First-principles data

When monoclinic Ra₂NaAg₃Si₂S₈ (P2) is calculated with HSE06 hybrid DFT (remark: doubtful: it includes the strain energy of another functional's geometry), the E_mix (ref. RaAg₂SiS₄ and RaNa₂SiS₄, both I222) is -0.459 meV/atom. When monoclinic Ra₂Na₃AgSi₂S₈ (P2) is calculated with HSE06 hybrid DFT (remark: doubtful: it includes the strain energy of another functional's geometry), the E_mix (ref. RaAg₂SiS₄ and RaNa₂SiS₄, both I222) is 0.392 meV/atom.